We ran r2SCAN+D4 on a (0001)-oriented tetradymite-type Sb2Te2Se surface and found that its valence band maximum below the vacuum level is 4.98 eV.